Computed values

| Formula | Symmetry | Case | Functional | Result |
|---|---|---|---|---|
| LiMg2CdAlS5 | Cc | Ag on Cd's site | the study of a defect (r2SCAN+rVV10, against HSE06's band edges, with one trapped carrier's self-interaction removed) | defect formation energy (DFE) with EF at the center of the band gap, under defect-favoring growth conditions -0.07 eV |
| AlV₂F₁₂ | P2₁ | - | r2SCAN+U+rVV10 | heat of formation -3.11 eV per atom |